First-principles data

compound, space group, case, method, result
SrZrPd₂, P4/mmm, -, r2SCAN, length of lattice vector a 3.441 Å; lattice parameter c 7.454 Å
CdZn₃S₃Te, R3m, "neutral Cd_Zn defect, 32-atom cell", HSE06, calculated width of the largest electronic gap close to EF 1.957 eV; calculated HOMO-LUMO energy gap ΔEHL 1.957 eV